Computed values

| formula | space group | system | method | remark | formation energy [eV] |
|---|---|---|---|---|---|
| ScZnIn2 | Cmcm | neutral In vacancy, 32-atom cell, from the pure elements | r2SCAN | - | 1.23 |
| Ta7VC8 | P-1 | neutral C vacancy (site 1 of 4), 32-atom cell, from the pure elements | MACE-MPA-0 (machine-learned potential) | - | 0.32 |
| Ta3Mo | P4/nmm | neutral Ta vacancy (next to 4 Mo and 10 Ta), 32-atom cell, Ta-rich | optB88-vdW | doubtful: it includes the strain energy of another functional's geometry | 3.76 |
| intermetallic Mg3ZnGa4 | P-1, No. 2 | neutral Mg on the Ga site, 32-site supercell, all Δμ = 0 relative to the elemental phases | PBEsol | - | 0.19 |
| Ta2NbWS8 (tantalum niobium tungsten sulfide) | P3m1, No. 156 | neutral missing Nb atom, 48-site supercell, all Δμ = 0 relative to the elemental phases | LDA | doubtful: it includes the strain energy of another functional's geometry | 5.98 |
| In4Al3P7 (indium aluminum phosphide) | R3m, No. 160 | neutral missing In atom (site 4 of 4), 42-site supercell, all Δμ = 0 relative to the elemental phases | PBEsol | doubtful | 3.91 |
| intermetallic Ca2PtPd3Al4 | P-4m2, No. 115 | neutral Ca on the Al site (site 3 of 3), 40-site supercell, all Δμ = 0 relative to the elemental phases | PBEsol | - | 1.43 |
| intermetallic CaSc2Pd2 | P4/mbm, No. 127 | neutral missing Ca atom, 30-site supercell, all Δμ = 0 relative to the elemental phases | MACE-MPA-0 (machine-learned potential) | - | 1.02 |
| intermetallic MoFePt14 | P4/mmm, No. 123 | neutral missing Pt atom (site 4 of 5), 32-site supercell, all Δμ = 0 relative to the elemental phases | HSE06 | doubtful: it includes the strain energy of another functional's geometry | 1.56 |
| NaAlSi (sodium aluminum silicide) | P4/nmm, No. 129 | neutral Al on the Na site, 24-site supercell, all Δμ = 0 relative to the elemental phases | SCAN | doubtful: it includes the strain energy of another functional's geometry | 1.66 |
| MgMoO4 | Cmcm | neutral Cu interstitial, 36-atom cell, from the pure elements | r²SCAN+rVV10 | doubtful: it includes the strain energy of another functional's geometry | 2.16 |
| Hf2Ti2N3 (hafnium titanium nitride) | P-1, No. 2 | neutral Ti self-interstitial, 35-site supercell, all Δμ = 0 relative to the elemental phases | r2SCAN | - | 6.16 |
| MgGeP2O8 | C2/m, No. 12 | neutral Mg on the Ge site, 48-site supercell, all Δμ = 0 relative to the elemental phases | r²SCAN+D3(BJ) | - | 0.62 |
| intermetallic Ca2InBi5 | I4/mmm, No. 139 | neutral In self-interstitial, 32-site supercell, all Δμ = 0 relative to the elemental phases | PBEsol | - | 1.57 |
| CsRbAgSb | P21/m | neutral Cs vacancy, 32-atom cell, from the pure elements | r2SCAN | - | 1.65 |
| intermetallic MgNi3 | P-4m2, No. 115 | neutral missing Ni atom (12-fold site), Mg-rich environment, 24 atoms per supercell | optB88-vdW | doubtful: it includes the strain energy of another functional's geometry | 0.83 |